DFT results

hydroxylated α-cristobalite SiO2(101) (single silanols, 4.9 OH/nm²), adsorbed product of the step O-H* + AlMe2Cl → O-AlMeCl* + CH4, coverage 0.61 per nm²; r²SCAN on r²SCAN+rVV10 geometries (remark: the product may have lower forms); shift of the vacuum level by the adsorbate (relative to the adsorbate-free surface): 0.15 eV
hydroxylated m-HfO2(-111) slab with 2.3 singly coordinated and 2.3 bridge-bonded OH groups per nm² of surface, reacted CF2 (split into CHF (with H from the slab, on O) and F (on Hf)), coverage 0.76 per nm²; r²SCAN on r²SCAN+rVV10 geometries (remark: other products may be lower); shift of the vacuum level by the adsorbate (relative to the adsorbate-free surface): 0.01 eV
amorphous Al2O3 with 7.2 OH per nm², intact adsorbed HfCl4, coverage 0.90 per nm²; r²SCAN on r²SCAN+rVV10 geometries (remark: one small patch, and a learned potential made the glass; the surface is metastable, as it has a lower form; a bond of the surface opens); shift of the vacuum level by the adsorbate (relative to the adsorbate-free surface): 1.36 eV